Relaxed structures from a DFT study of these cases:
- N on O's site with added H near the interface of amorphous Al2O3 on amorphous InGaZn4O7
- N on O's site near the interface of amorphous Al2O3 on amorphous InGaZn4O7

They can include metastable forms and reference structures, such as a clean host or a free molecule. Learned potentials proposed many of the starting structures, and made any amorphous part.

A periodic cell (Al52Ga11HIn11NO154Zn44, charge +2, net moment 2 μB), relaxed in r2SCAN:
274
Lattice="11 0 0 0 11 0 0 0 25.5228" pbc="T T T"
O 2.191 0.322 0.018
Al 3.631 1.356 0.045
Zn 3.572 4.385 0.058
Zn 0.56 1.329 0.187
O 5.522 3.894 0.182
O 8.569 7.757 0.19
Zn 2.288 6.934 0.343
Al 10.689 4.579 0.365
Zn 10.529 7.902 0.443
Zn 5.098 8.641 0.387
Ga 6.655 0.506 0.52
O 7.014 9.736 0.597
In 7.563 5.822 0.666
O 3.215 8.826 0.798
Zn 8.622 2.324 1.414
O 6.013 7.201 1.448
O 2.995 5.591 1.459
O 3.96 1.88 1.708
O 10.423 1.561 1.826
O 6.879 1.368 2.134
O 7.756 3.989 2.074
O 0.86 7.6 2.114
In 7.743 8.45 2.129
O 10.846 4.47 2.161
In 5.706 3.194 2.272
Zn 4.468 6.508 2.386
Zn 1.349 5.705 2.579
O 8.698 6.608 2.6
Zn 2.364 8.866 2.612
Zn 10.678 10.887 2.741
Ga 3.048 0.946 3.024
O 9.534 9.351 2.978
O 1.662 10.666 3.017
Zn 0.321 2.77 3.171
O 4.877 4.868 3.341
Zn 10.469 7.655 3.523
In 8.936 4.813 3.646
O 3.789 7.888 3.641
O 6.947 9.571 3.682
Zn 6.312 0.599 3.838
O 2.147 2.399 3.821
O 4.387 10.967 3.823
O 5.46 2.478 4.399
Zn 5.241 8.959 4.426
O 1.94 5.458 4.459
In 3.414 3.837 4.642
Ga 8.66 10.003 4.618
O 10.183 3.358 4.725
O 10.289 0.163 4.775
Zn 5.725 5.764 4.85
O 0.95 8.392 4.867
Zn 1.088 10.354 5.02
O 9.942 6.321 5.066
Zn 2.616 7.28 5.099
O 7.55 5.013 5.286
O 7.664 0.418 5.373
O 6.349 7.388 5.61
Zn 4.281 0.547 5.682
In 0.365 4.826 5.753
Zn 9.41 1.563 5.884
Ga 8.137 6.864 5.916
O 8.922 8.656 5.861
O 4.625 4.647 6.095
O 2.42 0.192 6.173
In 6.43 3.244 6.151
O 4.996 9.743 6.209
O 1.802 3.538 6.644
In 10.786 7.992 6.593
Zn 1.463 1.617 6.936
O 3.283 7.671 6.879
Zn 6.616 10.749 6.884
O 5.39 1.428 7.064
O 8.17 2.455 7.131
Zn 5.338 8.134 7.243
O 0.559 6.172 7.43
Zn 2.834 9.572 7.369
O 10.672 1.422 7.569
O 0.856 9.339 7.69
O 8.669 6.854 7.759
Zn 4.61 5.061 7.979
O 6.204 4.013 8.215
Zn 2.301 6.784 8.269
O 6.665 9.518 8.399
Zn 9.686 2.844 8.483
Ga 1.938 3.759 8.502
O 5.542 6.713 8.534
Zn 4.193 1.154 8.568
Zn 0.056 10.809 8.612
Zn 6.929 2.277 8.706
Zn 7.262 5.615 8.752
O 2.504 2.035 8.883
Zn 10.22 5.75 8.902
O 3.833 10.249 8.956
O 3.059 5.046 9.133
O 8.758 4.474 9.24
In 8.277 8.441 9.176
O 0.322 3.953 9.333
O 9.445 10.111 9.603
O 5.668 1.377 9.924
O 2.405 7.548 9.987
Zn 5.617 10.189 10.033
O 8.512 2.043 10.072
O 10.396 7.106 10.29
O 1.08 10.908 10.301
Zn 5.455 7.188 10.374
O 7.477 7.002 10.459
Ga 8.455 0.321 10.682
In 2.759 9.529 10.664
Ga 8.343 3.747 10.931
In 2.132 1.618 10.974
Ga 1.028 7.16 11.127
Zn 3.342 5.059 11.236
O 4.741 8.764 11.231
Zn 0.279 4.261 11.272
Zn 10.67 9.83 11.311
O 7.114 10.271 11.268
Ga 5.372 2.46 11.374
O 6.579 3.884 11.422
O 3.654 3.131 11.481
O 3.495 0.226 11.782
O 9.518 4.865 11.801
Zn 8.953 6.884 11.808
N 4.885 6.057 11.911
O 1.206 8.76 12.028
O 0.625 2.542 12.092
O 1.524 5.593 12.08
O 9.568 0.271 12.153
O 9.408 8.642 12.593
Zn 6.398 5.287 12.856
Ga 10.151 1.761 12.979
Zn 4.933 7.978 12.983
Zn 7.833 9.692 13.01
O 5.65 1.595 13.099
O 8.584 2.771 13.165
Al 4.136 0.497 13.375
O 7.996 6.136 13.643
Zn 0.04 8.703 13.658
Zn 9.267 4.683 13.762
Al 1.331 5.486 14.016
O 3.337 7.441 14.05
Zn 4.294 3.22 14.101
O 6.497 8.411 14.077
O 3.193 1.614 14.245
Ga 7.091 2.327 14.18
Zn 1.545 2.588 14.22
O 2.729 4.374 14.232
O 0.231 6.892 14.193
O 4.292 9.966 14.318
O 0.076 1.306 14.438
O 6.163 4.023 14.364
O 0 4.191 14.369
O 7.246 10.781 14.585
H 3.697 6.778 14.723
O 1.325 9.726 14.762
Al 7.628 7.303 14.966
Al 2.898 8.943 14.972
Al 5.857 9.84 15.258
Al 0.38 0.029 15.552
O 7.841 1.935 15.847
O 9.092 7.892 15.811
Al 10.938 6.872 15.949
O 9.727 10.452 15.942
Al 8.155 0.228 16.029
O 1.374 5.647 15.993
O 4.209 5.771 15.961
Al 5.853 4.815 16.066
O 4.596 3.303 16.207
Al 0.059 4.161 16.214
Al 2.935 4.414 16.16
O 6.7 6.446 16.169
O 1.608 3.137 16.256
O 5.37 0.214 16.546
O 9.921 5.579 16.544
O 3.131 8.354 16.595
O 6.37 8.937 16.687
O 7.362 4.236 16.978
O 0.331 8.259 17.033
Al 9.727 9.034 17
O 0.918 0.498 17.074
Al 4.881 1.823 17.16
O 9.999 3.136 17.193
Al 8.036 2.66 17.512
Al 3.552 6.492 17.514
Al 1.643 1.951 17.558
Al 8.545 5.378 17.604
O 7.761 10.947 17.745
Al 6.416 7.484 17.786
O 3.058 4.763 17.934
Al 1.893 8.654 17.861
O 3.322 1.519 17.958
Al 6.091 10.263 17.994
O 6.23 2.373 18.23
O 5.07 6.503 18.437
O 7.777 6.642 18.563
O 2.422 7.204 18.653
O 9.513 9.443 18.699
O 8.921 1.896 18.938
O 1.153 2.944 18.931
O 2.251 10.036 18.855
Al 10.271 3.13 19.066
O 9.135 4.573 19.135
O 5.923 8.815 19.059
Al 8.98 0.152 19.239
O 5.13 0.164 19.337
Al 3.364 0.338 19.279
Al 2.528 4.189 19.506
Al 5.774 3.114 19.747
O 3.972 3.125 20.108
O 6.475 4.71 20.093
O 1.136 5.297 20.073
Al 5.209 5.937 20.118
O 0.741 8.415 20.145
Al 10.014 8.508 20.09
Al 8.173 5.642 20.195
O 10.698 0.261 20.281
Al 2.021 6.965 20.362
Al 1.202 10.149 20.444
O 9.335 7.001 20.486
O 3.574 5.593 20.644
Al 5.035 8.657 20.59
O 7.791 10.855 20.56
O 2.47 0.426 20.808
Al 6.135 0.364 20.892
O 10.547 3.043 20.922
O 3.308 8.347 20.997
O 5.929 2.088 21.173
O 5.866 7.178 21.203
Al 0.574 4.372 21.438
Al 10.756 1.452 21.671
O 9.532 9.196 21.664
O 5.311 10 21.668
Al 4.272 2.641 21.861
O 2.195 3.774 22.055
O 8.374 5.563 22.058
O 1.831 6.642 22.159
Al 9.033 7.307 22.217
Al 8.431 10.506 22.239
O 0.974 10.059 22.378
O 9.25 1.153 22.536
Al 3.29 5.345 22.529
Al 2.364 0.325 22.6
O 3.977 1.157 22.787
O 4.72 4.099 22.824
Al 2.973 8.085 22.769
O 1.076 1.621 22.946
O 6.852 0.332 22.996
O 10.792 4.811 22.982
O 7.638 7.95 23.027
Al 5.979 7.234 23.106
O 4.213 6.842 23.174
O 10.44 7.501 23.304
O 7.556 3.39 23.414
Al 8.961 4.585 23.363
Al 10.63 9.32 23.398
Al 5.08 10.574 23.401
O 3.27 9.855 23.513
Al 7.908 1.673 23.562
Al 0.817 6.358 23.676
Al 1.649 3.27 23.784
O 8.979 9.963 23.913
Al 6.043 4.226 24.012
O 2.287 5.101 24.111
O 5.762 8.881 24.11
O 6.532 5.891 24.231
O 1.937 7.875 24.243
Al 7.715 8.902 24.57
O 3.029 2.74 24.762
Al 2.131 9.573 25.035
O 5.061 0.421 25.098
O 0.404 3.163 25.123
O 9.079 4.733 25.148
O 0.305 9.552 25.117
O 8.024 1.482 25.288
O 0.354 6.145 25.451

A periodic cell (Al52Ga11HIn11NO154Zn44), relaxed in r2SCAN:
274
Lattice="11 0 0 0 11 0 0 0 25.5228" pbc="T T T"
Al 3.614 1.357 0.048
Zn 3.549 4.395 0.06
Zn 0.542 1.329 0.208
O 5.504 3.893 0.181
O 8.552 7.749 0.171
Al 10.672 4.573 0.363
Zn 2.223 6.981 0.41
Zn 5.075 8.635 0.389
Ga 6.637 0.501 0.521
Zn 10.502 7.902 0.463
O 6.998 9.732 0.579
In 7.548 5.807 0.678
O 3.199 8.85 0.804
Zn 8.606 2.303 1.437
O 2.975 5.597 1.449
O 5.991 7.193 1.431
O 3.938 1.871 1.707
O 10.41 1.552 1.83
O 6.859 1.367 2.126
O 7.74 3.974 2.074
O 0.866 7.591 2.092
In 7.732 8.439 2.114
O 10.837 4.462 2.153
In 5.678 3.191 2.287
Zn 4.449 6.506 2.394
Zn 1.342 5.685 2.598
O 8.669 6.583 2.559
Zn 2.355 8.889 2.65
Zn 10.72 10.875 2.769
O 9.535 9.348 2.914
O 1.662 10.671 3.015
Ga 3.034 0.944 3.054
Zn 0.319 2.759 3.173
O 4.846 4.865 3.337
Zn 10.468 7.672 3.53
In 8.928 4.804 3.644
O 3.78 7.892 3.63
O 6.937 9.581 3.631
Zn 6.289 0.611 3.843
O 2.145 2.422 3.805
O 4.39 10.967 3.807
O 5.459 2.498 4.391
Zn 5.258 8.939 4.431
O 1.939 5.447 4.455
Ga 8.638 10.013 4.562
O 10.178 3.34 4.712
In 3.407 3.825 4.697
O 10.27 0.152 4.753
Zn 5.708 5.745 4.848
O 0.908 8.351 4.837
O 9.947 6.275 5.019
Zn 2.59 7.282 5.086
Zn 0.985 10.294 5.222
O 7.663 0.433 5.324
O 7.545 5.011 5.279
O 6.334 7.385 5.545
Zn 4.297 0.515 5.688
O 8.919 8.619 5.726
In 0.364 4.804 5.751
Zn 9.417 1.567 5.865
Ga 8.109 6.865 5.882
O 2.441 0.222 6.138
O 4.641 4.648 6.118
In 6.432 3.243 6.176
O 5.067 9.755 6.188
O 1.836 3.551 6.625
In 10.724 7.924 6.595
O 3.247 7.716 6.838
Zn 6.654 10.791 6.879
O 5.398 1.451 7.038
Zn 1.521 1.63 6.968
O 8.179 2.433 7.118
Zn 5.327 8.153 7.237
O 0.572 6.151 7.416
O 0.752 9.507 7.391
Zn 2.797 9.584 7.38
O 10.705 1.453 7.527
O 8.758 6.92 7.694
Zn 4.675 5.086 8.029
O 6.251 4.013 8.231
Zn 2.365 6.751 8.236
Zn 9.715 2.853 8.448
O 6.756 9.632 8.405
Ga 1.984 3.795 8.499
O 5.614 6.76 8.504
Zn 4.221 1.144 8.555
Zn 0.066 10.838 8.595
Zn 6.954 2.27 8.728
Zn 7.297 5.655 8.767
O 2.538 2.063 8.859
Zn 10.275 5.75 8.935
O 3.808 10.273 8.89
O 3.086 5.088 9.096
O 8.8 4.488 9.187
In 8.287 8.473 9.162
O 0.367 3.946 9.343
O 9.514 10.099 9.607
O 5.679 1.345 9.912
O 2.312 7.672 9.867
O 8.591 2.029 10.027
Zn 5.678 10.175 10.046
O 1.132 10.903 10.243
O 10.446 7.088 10.318
O 7.566 7.011 10.412
Zn 5.481 7.091 10.429
Ga 8.542 0.324 10.697
In 2.851 9.547 10.671
In 2.145 1.626 10.947
Ga 8.391 3.735 10.872
Ga 1.094 7.177 11.12
O 4.78 8.833 11.184
Zn 0.344 4.282 11.286
Zn 10.742 9.818 11.29
O 7.182 10.334 11.301
Ga 5.399 2.409 11.381
O 6.672 3.743 11.439
O 3.681 3.094 11.511
Zn 3.471 5.051 11.522
O 3.458 0.258 11.834
O 9.551 4.829 11.776
Zn 8.982 6.88 11.803
N 4.932 6.116 11.997
O 1.252 8.769 12.048
O 9.707 0.294 12.119
O 0.688 2.565 12.126
O 1.546 5.625 12.11
O 9.411 8.65 12.593
Zn 6.403 5.269 12.786
Zn 4.847 7.811 12.92
Ga 10.204 1.773 12.998
Zn 7.775 9.617 12.997
O 5.658 1.568 13.131
O 8.64 2.75 13.233
Al 4.123 0.499 13.417
O 8.034 6.117 13.64
Zn 0.041 8.719 13.646
Zn 9.299 4.672 13.738
Al 1.385 5.575 14.036
Zn 4.32 3.246 14.063
O 3.134 7.409 14.106
O 6.451 8.368 14.087
Ga 7.105 2.336 14.171
Zn 1.579 2.626 14.2
O 0.199 6.915 14.217
O 3.225 1.638 14.316
O 2.749 4.397 14.252
O 4.25 9.955 14.348
O 6.19 4.01 14.374
O 0.039 4.237 14.377
O 0.107 1.348 14.481
O 7.236 10.719 14.6
H 3.6 6.792 14.741
O 1.293 9.743 14.8
Al 7.623 7.278 14.941
Al 2.859 8.945 14.988
Al 5.835 9.776 15.228
Al 0.368 0.056 15.578
O 9.059 7.901 15.836
O 7.817 1.908 15.86
Al 8.119 0.203 16.03
Al 5.862 4.807 16.049
O 1.392 5.685 16.018
O 4.232 5.781 15.99
Al 10.931 6.883 15.962
O 9.717 10.475 15.969
O 4.601 3.318 16.223
Al 0.071 4.181 16.207
Al 2.962 4.417 16.166
O 6.745 6.425 16.198
O 1.618 3.163 16.274
O 5.358 0.21 16.55
O 9.93 5.59 16.578
O 3.127 8.371 16.623
O 6.292 8.912 16.702
O 7.356 4.219 16.991
Al 9.713 9.042 17.002
O 0.901 0.513 17.11
Al 4.874 1.82 17.141
O 0.314 8.266 17.055
O 10.011 3.139 17.186
Al 8.034 2.65 17.499
Al 3.539 6.505 17.515
Al 1.639 1.97 17.558
Al 8.518 5.39 17.589
Al 6.407 7.478 17.793
O 7.739 10.909 17.752
Al 1.881 8.656 17.866
O 3.315 1.525 17.962
O 3.059 4.771 17.95
Al 6.057 10.248 17.981
O 6.221 2.351 18.237
O 5.049 6.528 18.462
O 7.757 6.632 18.591
O 2.404 7.207 18.665
O 9.507 9.437 18.709
O 8.92 1.881 18.919
O 1.15 2.947 18.947
O 2.228 10.034 18.87
Al 10.262 3.13 19.048
O 9.118 4.565 19.128
O 5.945 8.819 19.086
Al 8.957 0.14 19.228
O 5.101 0.145 19.341
Al 3.34 0.341 19.276
Al 2.518 4.193 19.511
Al 5.758 3.104 19.74
O 3.959 3.12 20.114
O 6.456 4.699 20.098
O 1.122 5.301 20.081
Al 5.195 5.931 20.123
Al 10.005 8.499 20.094
Al 8.164 5.635 20.189
O 0.731 8.414 20.171
O 10.684 0.257 20.291
Al 2.009 6.966 20.37
O 9.34 6.986 20.49
Al 1.185 10.151 20.451
Al 5.033 8.65 20.593
O 7.78 10.863 20.564
O 3.562 5.586 20.653
O 2.456 0.425 20.816
Al 6.116 0.353 20.873
O 10.524 3.042 20.915
O 3.307 8.339 21.007
O 5.915 2.075 21.169
O 5.854 7.167 21.214
Al 0.554 4.367 21.434
Al 10.739 1.453 21.668
O 9.511 9.19 21.662
O 5.307 9.994 21.673
Al 4.264 2.632 21.859
O 2.176 3.77 22.049
O 8.355 5.559 22.056
O 1.823 6.643 22.166
Al 9.022 7.302 22.216
Al 8.418 10.507 22.239
O 0.956 10.062 22.39
O 9.237 1.154 22.541
Al 3.273 5.336 22.53
Al 2.347 0.324 22.609
O 3.964 1.151 22.788
O 4.706 4.088 22.825
Al 2.97 8.073 22.779
O 1.06 1.626 22.938
O 6.843 0.324 23.011
O 10.771 4.808 22.977
O 7.625 7.945 23.023
Al 5.968 7.223 23.109
O 4.204 6.825 23.181
O 10.433 7.496 23.296
O 7.537 3.382 23.412
Al 8.941 4.582 23.363
Al 10.617 9.312 23.404
Al 5.069 10.568 23.401
O 3.26 9.846 23.508
Al 7.895 1.667 23.57
Al 0.812 6.355 23.685
Al 1.635 3.267 23.783
O 8.968 9.958 23.91
Al 6.026 4.22 24.016
O 2.263 5.089 24.103
O 5.743 8.869 24.106
O 6.528 5.88 24.225
O 1.933 7.865 24.254
Al 7.699 8.899 24.565
O 3.021 2.743 24.758
Al 2.116 9.572 25.033
O 5.043 0.418 25.095
O 0.391 3.159 25.119
O 9.062 4.723 25.145
O 0.292 9.539 25.118
O 8.012 1.477 25.293
O 0.326 6.142 25.445
O 2.167 0.331 25.493

A periodic cell (Al52Ga11HIn11NO154Zn44, charge +2, net moment 2 μB), relaxed in r2SCAN:
274
Lattice="11 0 0 0 11 0 0 0 25.5228" pbc="T T T"
O 2.188 0.324 0.022
Al 3.63 1.356 0.053
Zn 3.582 4.397 0.053
Zn 0.563 1.336 0.2
O 5.535 3.911 0.172
O 8.564 7.753 0.178
Al 10.689 4.585 0.364
Zn 2.271 6.953 0.358
Zn 10.523 7.906 0.434
Zn 5.097 8.642 0.386
Ga 6.651 0.503 0.516
O 7.004 9.731 0.593
In 7.56 5.819 0.657
O 3.214 8.835 0.792
Zn 8.623 2.318 1.409
O 6.02 7.202 1.441
O 2.999 5.601 1.451
O 3.97 1.881 1.712
O 10.426 1.566 1.833
O 6.883 1.371 2.125
O 7.767 3.995 2.065
O 0.873 7.609 2.101
In 7.752 8.457 2.13
O 10.854 4.482 2.159
In 5.716 3.203 2.271
Zn 4.471 6.518 2.383
Zn 1.36 5.71 2.584
O 8.714 6.618 2.589
Zn 2.37 8.885 2.616
Zn 10.696 10.902 2.773
Ga 3.058 0.958 3.04
O 9.545 9.363 2.983
O 1.674 10.679 3.039
Zn 0.33 2.781 3.172
O 4.883 4.879 3.335
Zn 10.483 7.668 3.518
In 8.947 4.824 3.639
O 3.805 7.908 3.631
O 6.964 9.589 3.68
Zn 6.327 0.619 3.845
O 2.159 2.421 3.818
O 4.402 10.983 3.833
O 5.491 2.498 4.39
Zn 5.261 8.971 4.428
O 1.956 5.475 4.459
In 3.428 3.851 4.645
Ga 8.671 10.014 4.627
O 10.195 3.372 4.721
O 10.304 0.173 4.797
Zn 5.74 5.773 4.842
O 0.958 8.397 4.858
O 9.956 6.333 5.063
Zn 2.631 7.305 5.09
Zn 1.093 10.358 5.073
O 7.564 5.027 5.276
O 7.689 0.446 5.372
O 6.358 7.396 5.608
Zn 4.3 0.554 5.695
In 0.377 4.836 5.749
Zn 9.434 1.582 5.909
Ga 8.143 6.865 5.925
O 8.922 8.665 5.872
O 4.646 4.656 6.09
O 2.442 0.221 6.189
In 6.456 3.253 6.156
O 5.056 9.771 6.205
In 10.79 7.985 6.587
O 1.816 3.562 6.651
O 3.307 7.728 6.86
Zn 6.649 10.798 6.899
Zn 1.491 1.638 6.978
O 5.408 1.46 7.054
O 8.196 2.486 7.143
Zn 5.367 8.177 7.248
O 0.581 6.177 7.432
Zn 2.826 9.605 7.409
O 10.692 1.468 7.597
O 0.831 9.408 7.618
O 8.699 6.848 7.759
Zn 4.661 5.108 7.96
O 6.245 4.053 8.21
Zn 2.332 6.809 8.229
O 6.708 9.557 8.407
Zn 9.703 2.868 8.544
Ga 1.959 3.809 8.503
O 5.573 6.753 8.527
Zn 4.225 1.196 8.568
Zn 0.043 10.829 8.63
Zn 6.98 2.342 8.757
Zn 7.304 5.62 8.832
O 2.543 2.091 8.885
Zn 10.237 5.725 8.916
O 3.872 10.294 8.953
O 3.099 5.101 9.105
In 8.348 8.486 9.136
O 0.384 3.999 9.405
O 8.786 4.471 9.353
O 9.487 10.137 9.675
O 5.68 1.414 9.931
O 2.414 7.674 9.902
Zn 5.681 10.239 10.045
O 8.531 2.047 10.065
O 10.419 7.141 10.242
O 1.135 10.952 10.275
O 7.5 7.068 10.42
Zn 5.482 7.25 10.365
In 2.805 9.6 10.679
Ga 8.534 0.372 10.792
In 2.129 1.681 10.966
Ga 1.06 7.245 11.038
Ga 8.402 3.688 11.098
Zn 3.434 5.097 11.152
O 4.763 8.823 11.24
O 7.145 10.351 11.321
Ga 5.387 2.495 11.378
O 6.573 3.945 11.375
Zn 0.38 4.374 11.355
Zn 10.758 9.959 11.406
O 3.672 3.176 11.505
Zn 8.964 6.934 11.723
O 3.453 0.285 11.838
O 9.592 4.939 11.841
N 4.933 6.098 11.897
O 1.682 5.748 12.046
O 1.195 8.78 12.05
O 9.722 0.392 12.189
O 0.713 2.647 12.159
O 9.395 8.639 12.63
Zn 6.473 5.321 12.821
O 8.445 2.642 12.859
Zn 4.831 7.936 12.965
Zn 7.78 9.63 13.008
O 5.613 1.633 13.114
Ga 10.17 1.956 13.116
Al 4.111 0.521 13.425
O 8.01 6.224 13.625
Zn 10.998 8.573 13.679
Zn 9.652 5.235 13.79
O 3.152 7.412 13.945
Al 1.952 6.03 13.957
Ga 7.116 2.38 14.092
Zn 1.571 2.632 14.128
Zn 4.314 3.248 14.07
O 6.385 8.355 14.106
O 2.724 4.412 14.234
O 0.207 6.66 14.198
O 6.191 4.052 14.345
O 4.245 9.946 14.326
O 0.21 1.188 14.378
O 3.219 1.648 14.352
O 10.519 3.687 14.39
O 7.218 10.695 14.574
O 1.268 9.57 14.818
Al 2.883 8.874 14.948
Al 7.587 7.308 14.981
H 4.198 6.368 15.191
Al 5.823 9.798 15.261
Al 0.375 10.947 15.532
O 7.82 1.91 15.748
O 4.3 5.75 15.938
O 9.082 7.749 15.86
O 9.709 10.372 15.917
Al 8.155 0.199 15.963
O 1.795 5.994 15.952
Al 0.15 6.716 16.032
Al 10.737 3.727 16.112
Al 2.847 4.415 16.137
Al 5.978 4.718 16.067
O 1.47 3.205 16.249
O 4.598 3.337 16.197
O 6.687 6.395 16.164
O 5.337 0.177 16.544
O 10.141 5.379 16.598
O 3.189 8.352 16.602
O 6.46 8.935 16.689
O 0.902 0.485 17.041
O 7.46 4.17 16.981
Al 9.722 8.945 16.98
Al 4.832 1.809 17.102
O 0.336 8.192 17.059
O 9.849 2.832 17.273
Al 1.598 1.949 17.537
Al 7.965 2.501 17.544
Al 3.456 6.516 17.474
Al 8.638 5.33 17.603
O 7.755 0.088 17.715
Al 6.419 7.458 17.774
Al 1.904 8.672 17.848
O 3.284 1.532 17.923
O 3.053 4.76 17.889
Al 6.104 10.276 17.989
O 6.165 2.368 18.184
O 5.025 6.505 18.385
O 7.794 6.591 18.514
O 2.389 7.216 18.657
O 9.461 9.446 18.662
O 2.244 10.05 18.842
O 1.105 2.937 18.911
O 5.92 8.81 19.036
O 8.767 1.93 19.147
Al 10.209 3.063 19.142
O 9.213 4.588 19.146
O 5.117 0.162 19.33
Al 8.951 0.165 19.264
Al 3.353 0.361 19.265
Al 2.511 4.19 19.472
Al 5.754 3.105 19.722
O 6.469 4.706 20.046
O 3.948 3.12 20.076
O 1.14 5.287 20.075
Al 5.195 5.936 20.072
O 0.717 8.427 20.138
Al 9.989 8.533 20.071
Al 8.18 5.634 20.174
O 10.68 0.263 20.254
Al 2.006 6.968 20.363
Al 1.192 10.154 20.431
O 9.289 7.034 20.459
O 3.57 5.589 20.62
Al 5.024 8.657 20.57
O 7.752 10.792 20.556
O 2.451 0.443 20.794
Al 6.116 0.363 20.902
O 10.564 3.017 20.961
O 3.293 8.349 20.985
O 5.903 2.09 21.151
O 5.856 7.171 21.169
Al 0.592 4.354 21.442
Al 10.757 1.418 21.694
O 9.536 9.205 21.66
O 5.287 9.991 21.663
Al 4.239 2.653 21.844
O 8.394 5.554 22.035
O 2.218 3.754 22.055
O 1.832 6.639 22.152
Al 9.03 7.307 22.2
Al 8.402 10.482 22.238
O 0.951 10.088 22.359
O 9.235 1.125 22.525
Al 3.298 5.345 22.517
Al 2.359 0.331 22.592
O 3.969 1.16 22.771
O 4.726 4.102 22.806
Al 2.974 8.083 22.762
O 6.831 0.336 22.976
O 1.075 1.621 22.963
O 10.806 4.807 22.979
O 7.631 7.957 23
Al 5.978 7.233 23.081
O 4.216 6.843 23.153
O 10.44 7.499 23.284
O 7.562 3.387 23.398
Al 8.971 4.581 23.352
Al 10.617 9.322 23.383
Al 5.067 10.573 23.396
O 3.255 9.86 23.502
Al 7.901 1.667 23.55
Al 0.82 6.359 23.672
Al 1.657 3.272 23.794
O 8.961 9.955 23.91
Al 6.049 4.228 23.995
O 2.293 5.1 24.1
O 5.757 8.878 24.101
O 6.542 5.894 24.203
O 1.94 7.874 24.236
Al 7.701 8.891 24.565
O 3.042 2.744 24.765
Al 2.125 9.577 25.03
O 5.056 0.419 25.091
O 0.413 3.169 25.131
O 9.082 4.735 25.137
O 0.3 9.551 25.097
O 8.018 1.478 25.276
O 0.352 6.151 25.443
